Calculated properties

K₂CdSiSe₄(100) surface (I4̄, No. 82), 3.8 Å film
functional: DFT-PBE
EA: 3.6 eV

ordered Mg₀.₅Zn₀.₅SiN₂ (Pc, No. 7)
functional: DFT-PBE
mean atomic volume: 11 Å3/atom

ordered In₀.₆Ga₀.₄P₀.₆As₀.₄(112̄0) surface (R3m, No. 160), 6.1 Å film
functional: PBE+D3
remark: doubtful: it includes the strain energy of another functional's geometry
surface energy per unit area: 0.7 J/m²

GeSiO4 (P2/c), neutral Ge vacancy, 24-atom cell
functional: DFT-HSE06
calculated maximum gap around the Fermi energy: 2.409 eV
calculated ε(lowest unoccupied) − ε(highest occupied): 0.483 eV
net magnetic moment of the simulation cell (spin only): 4 Bohr magnetons
largest on-site spin moment: 0.642 Bohr magnetons

Ta₂NbN₃(010) surface (Imm2, No. 44), 9.0 Å film
functional: PW91
electronic density of states near the Fermi level (within about 0.2 eV): 0.520 states/eV per atom

MoSiC₂(112̄0) surface (P3m1, No. 156), 6.2 Å film
functional: DFT-PBE
surface energy per unit area: 1.9 J/m²

PtSeTe (P3m1, No. 156), Se_Pt⁰ center, 27-atom cell, from the pure elements
functional: rev-vdW-DF2
formation enthalpy: 1.4 eV

ordered Hf₀.₅Ti₀.₅Si(100) surface (Pmn2₁, No. 31), 5.6 Å film
functional: AM05
remark: doubtful: it includes the strain energy of another functional's geometry
surface energy per unit area: 2.1 J/m²

wurtzite copper monochloride(101̄0) surface, 13.2 Å film
functional: LDA+U
EA: 4.7 eV

graphite (carbon) (P6₃/mmc, No. 194), Li_C center (site 1 of 2), 2.08% Li
functional: DFT-r2SCAN
remark: doubtful: the cell's symmetry or starting geometry may have kept it from a lower structure
net magnetic moment of the simulation cell (spin only): 3 Bohr magnetons
largest on-site spin moment: 0.294 Bohr magnetons

Cd (elemental cadmium) (I4/mmm, No. 139), (001) slab, 10.1 Å film
functional: DFT-r2SCAN
electron work function: 3.9 eV
measured: Cd (hcp, P63/mmc): work function 4.2 eV

ZrSeTe (P3m1, No. 156), nanosheet, 1 layer
functional: PBE+D3(BJ)
electron work function: 4.9 eV